Within DD-r²SCANH with spin-orbit coupling, orthorhombic lead aluminate (PbAl₂O₄) [Ama2, no. 40] is found to have a DD-r2SCANH minimum direct gap minus fundamental gap of 0.09 eV.
HgCdSeS [R3m] was studied in HSE06, where its calculated lowest direct bandgap equals 0.69 eV and its calculated Eg^SOC equals 0.58 eV.
orthorhombic ThH₂S [Pmmn, no. 59] was studied in r²SCAN, where its bulk modulus K equals 77 GPa.
Within the study of doping limits (r²SCAN, against HSE06's band edges), orthorhombic BaHoCuTe₃ [Cmcm, no. 63] is found to have a p-type doping limit above the VBM of -0.33 eV and an n-type doping limit below the CBM of 0.35 eV.
triclinic K₁₉InSn(CN₂)₁₁(011) [P1, no. 1] was studied in r²SCAN+rVV10 (remark: perhaps lowered by a distortion), where its surface formation energy equals 0.42 J m⁻².
Within r²SCAN, tetragonal Mo₃Ge₂Si₄(001) [P4/nmm, no. 129] is found to have a surface formation energy of 1.53 J m⁻².
Bi6IrO12 [R-3] was studied in r²SCAN, where its E_form equals -1.18 eV/atom.
Within r²SCAN+rVV10, orthorhombic WOTe₇Cl₅ [Pcca, no. 54] is found to have a magnetic moment per atom of 0.00 μB/atom.
Within r²SCAN, cubic Sc₈Ag₄Ga₃Sn [Pm-3m, no. 221] is found to have an E_form of -0.49 eV/atom.
rhombohedral RhPt₄Cu₂(0001) [R-3m, no. 166] (slab: large) was studied in learned potential, on a structure that it relaxed and DFT didn't, where its OH adsorption energy from a machine learning potential (structure relaxed with that potential, not DFT) equals 1.47 eV, its OOH adsorption energy from a machine learning potential (structure relaxed with that potential, not DFT) equals 4.82 eV and its ΔΔE_ads(OH − OOH) (relaxed and evaluated with the same ML potential, not DFT-relaxed) equals -3.35 eV.
Within r²SCAN, cubic LiNiAl₂(331) [Fm-3m, no. 225] (non-spin-polarized) is found to have a surface formation energy of 1.41 J m⁻².
Within r²SCAN, hexagonal SrAlSi [P-6m2, no. 187] is found to have an E_form of -0.47 eV/atom.
Within r²SCAN, tetragonal NbAlSb [P4/nmm, no. 129] is found to have a calculated density of 6.80 g/cc, an energy relative to the most stable decomposition products of 142 meV per atom, a cohesive energy of 4.45 eV/atom and a density of states at the Fermi energy of 0.49 per eV per atom.
monoclinic ScZrAl₁₉B₄₂ [Pm, no. 6] was studied in r²SCAN, where its E_form equals -0.12 eV/atom.
Within r²SCAN+rVV10, orthorhombic NaY₂Rh₂O₇ [Cmc2₁, no. 36] is found to have a bulk modulus K of 166 GPa.
Within r²SCAN+U+rVV10, triclinic Co₉Ti₃Si₁₆B₂O₅₀ [P1, no. 1] is found to have an E_form of -2.55 eV/atom.
Mg4Sn11Te16 [P4/mmm] was studied in r²SCAN+rVV10, where its E_form equals -0.42 eV/atom.
Within r²SCAN, CaPtSn [P-62m] is found to have an E_form of -0.96 eV/atom.
Within r²SCAN+rVV10, trigonal Ba₂Bi₂O₅ [P-3, no. 147] is found to have an E_form of -2.04 eV/atom.
Within r²SCAN, an interstitial hydrogen atom in hexagonal Y₇Pt₃ [P6₃mc, no. 186] is found to have a binding energy (BE) of one additional H atom of 0.99 eV, a volume change on inserting one H atom of 2.4 Å³ and a difference in total cell magnetic moment (with minus without one interstitial H atom) of -1.45 Bohr magnetons.
Within r²SCAN+rVV10, Li3Al3Sb4 [P-42m] is found to have an E_form of -0.35 eV/atom.
L12 LuAl₃ [Pm-3m, no. 221] was studied in r²SCAN, where its RMS Fermi velocity vF,rms equals 10.17 10⁵ m/s, its ħω_p,a equals 6.31 eV, its b-axis plasma energy ħω_p equals 6.31 eV and its c-axis plasma frequency equals 6.31 eV.
Within r²SCAN, the (0001) surface of Al3GeS2 [P3m1] is found to have a surface formation energy of 0.03 J m⁻².
Ti6GaC5Sb [P21/m] (face: (1 1 -4)) was studied in r²SCAN, where its area fraction of {11−4} facets in the Wulff shape equals 38 %.
hexagonal CsLuTe₂(0001) [P6₃/mmc, no. 194] was studied in r²SCAN+rVV10 (remark: about 3.3 eV more on a face of like energy), where its semilocal IP equals 1.45 eV and its electron affinity at the semilocal level equals -0.13 eV.
tetragonal Pb₈Te [I4/mmm, no. 139] was studied in r²SCAN+rVV10, where its mean atomic volume equals 30.5 Å3/atom.
ZnUO4 [P21/c] was studied in r²SCANh, where its magnetic moment per atom equals 0.00 μB/atom.
tetragonal SrAg₂V₄O₁₂ [P4/nbm, no. 125] was studied in r²SCAN, where its bulk modulus K equals 60 GPa.
Within r²SCAN, triclinic LaBi₁₀CuTa₄O₂₈(001) [P1, no. 1] is found to have a surface formation energy of 0.50 J m⁻².
Within G0W0 with spin-orbit coupling, triclinic Ir₇As₅Te₂Se₉ [P1, no. 1] is found to have a calculated band-gap energy of 0.89 eV.
Within r²SCAN, monoclinic V₃Ni₆Al(101) [P2₁/m, no. 11] is found to have an E_vac − EF of 4.33 eV.
Within r²SCAN, monoclinic MnOs₂(001) [P2/m, no. 10] is found to have an E_vac − EF of 5.31 eV.